{"compound": "TiV3ZnAlC2", "space_group": "Cm", "method": "HSE06 hybrid DFT", "computed energy band gap [eV]": 0.00}
{"compound": "Al4 Ni1 Sc2 Si2", "space_group": "I4/mmm, no. 139", "system": "(001) facet, 9.3 Å thick", "method": "vdW-DF3-opt2", "computed energy band gap [eV]": 0.00}
{"compound": "In2Te5", "space_group": "C2/m", "system": "sheet, 2 layers", "method": "HISS", "computed energy band gap [eV]": 1.67}
{"compound": "Cd4 Hg1 S4 Te1", "space_group": "Imm2, no. 44", "method": "HISS", "computed energy band gap [eV]": 1.41}
{"compound": "Cu4In3Sn3Bi2", "space_group": "Cm", "method": "DFT (PBEsol)", "computed energy band gap [eV]": 0.00}
{"compound": "B1 Cu1 Hg2 Se4", "space_group": "C2, no. 5", "method": "HSEsol", "computed energy band gap [eV]": 0.64}
{"compound": "Mo1 S3 Ta1 Te1", "space_group": "P2/m, no. 10", "system": "two-dimensional (2D) nanosheet, 1L", "method": "r2SCAN+rVV10", "computed energy band gap [eV]": 0.00}
{"compound": "Cd1 K1 P2 Rb3", "space_group": "R3m, no. 160", "method": "DFT (PBEsol)", "computed energy band gap [eV]": 0.73}
{"compound": "CsCuF3", "space_group": "P4/mbm", "system": "(101) surface, 6.7 Å film", "method": "r2SCAN meta-GGA", "computed energy band gap [eV]": 1.06}
{"compound": "Ir4Rh3", "space_group": "Fmmm", "method": "HSE06 hybrid DFT", "computed energy band gap [eV]": 0.00}
{"compound": "Pt3 S4", "space_group": "Pm3̄n, no. 223", "method": "DFT (PBEsol)", "computed energy band gap [eV]": 0.00}
{"compound": "Hf1 S2 Sn1 Te2", "space_group": "P2/m, no. 10", "system": "two-dimensional (2D) nanosheet, 1L", "method": "HSE06+D3(BJ)", "computed energy band gap [eV]": 0.00}
{"compound": "AuAg4", "space_group": "R-3m", "system": "(10-11) surface, 4.9 Å film", "method": "vdW-DF-C09", "computed energy band gap [eV]": 0.00}
{"compound": "Bi1 La2 Te1", "space_group": "I4₁/amd, no. 141", "system": "(110) facet, 9.2 Å thick", "method": "HSE06 hybrid DFT", "computed energy band gap [eV]": 0.00}
{"compound": "PtTe", "space_group": "P42/mmc", "system": "(101) surface, 6.8 Å film", "method": "HISS", "computed energy band gap [eV]": 0.00, "measured": "bulk PtTe (orthorhombic): band gap 0 eV (a metal, no gap)"}
{"compound": "As1 Nb1 O8 Yb2", "space_group": "I4̄m2, no. 119", "method": "DFT (PBEsol)", "remark": "4f levels left out", "computed energy band gap [eV]": 3.95}
{"compound": "Ca4InSb", "space_group": "P4/mmm", "system": "(101) surface, 8.6 Å film", "method": "r2SCAN+SOC", "computed energy band gap [eV]": 0.28}
{"compound": "Zn5CdS2SeTe3", "space_group": "Cm", "method": "HSE06 hybrid DFT", "computed energy band gap [eV]": 1.80}
{"compound": "Dy1 Tl1", "space_group": "Pm3̄m, no. 221", "system": "(110) facet, 8.0 Å thick", "method": "DFT (PBEsol)", "computed energy band gap [eV]": 0.00}
{"compound": "Co1 Cu3 Ni1", "space_group": "Cm, no. 8", "method": "HSE06 hybrid DFT", "remark": "doubtful: the cell isn't fully relaxed", "computed energy band gap [eV]": 0.00}
{"compound": "La2Yb2Se5S", "space_group": "Cm", "method": "HSE06 hybrid DFT", "remark": "4f levels left out", "computed energy band gap [eV]": 1.21}
{"compound": "Al5 Ga1 Ni6", "space_group": "Cmmm, no. 65", "system": "(010) facet, 12.2 Å thick", "method": "HSE06 hybrid DFT", "computed energy band gap [eV]": 0.00}
{"compound": "In1 Pt1 Zn1", "system": "(110)-oriented film, approximately 11 Å thick", "method": "HISS", "computed energy band gap [eV]": 0.00}
{"compound": "C2 P1 Sb1 Ti4", "space_group": "P6̄m2, no. 187", "system": "(112̄0) facet, 7.9 Å thick", "method": "HSE06 hybrid DFT", "computed energy band gap [eV]": 0.00}